DFT results

C17H8Br2O3 [C2/c] / r2SCAN+rVV10 / E(VB) − E(VB−1) 0.20 eV
barium titanium selenide (BaTiSe3) [Cc] / r2SCAN+rVV10 / E(VB) − E(VB−1) 0.20 eV
C12H7NO3 [P-1] / r2SCAN+rVV10 / E(VB) − E(VB−1) 0.04 eV
TlAg2IrCl6 [R-3] / r2SCAN+rVV10 / E(VB) − E(VB−1) 0.04 eV
Li3At2Cl [Imm2] / r2SCAN+rVV10 / E(VB) − E(VB−1) 0.40 eV
K2CaSnBr6 [R3] / r2SCAN+rVV10 / E(VB) − E(VB−1) 1.11 eV
C8H10ClN3O [P-1] / r2SCAN+rVV10 / E(VB) − E(VB−1) 0.22 eV
CaZnBr4 [Cmcm] / r2SCAN+rVV10 / E(VB) − E(VB−1) 0.00 eV
Al(SH)S [Pm] / r2SCAN+rVV10 / E(VB) − E(VB−1) 0.01 eV
KCa2AcTe4 [P2/m] / r2SCAN+rVV10 / E(VB) − E(VB−1) 0.01 eV
Cd5(PO4)3Cl [P63/m] / DFT-r2SCAN / E(VB) − E(VB−1) 0.36 eV
LaAuS2 [P21/m] / r2SCAN+rVV10 / E(VB) − E(VB−1) 0.66 eV